Calculated properties

Compound; System; Functional; Remark; Shortest N(adsorbate)-Hf(surface) bond length [angstrom]; Shortest hydrogen bond donated by the adsorbate's N-H group, H···O distance [angstrom]; Maximum adsorption-induced N–H bond length change [angstrom]; Maximum adsorption-induced N–N bond length change [angstrom]
benzotriazole adsorbed on amorphous HfO2 with 6.7 OH per nm²; undissociated, 0.84 molecules/nm²; r²SCAN+rVV10; one small patch, and a learned potential made the glass; 2.59; 1.62; 0.054; -0.028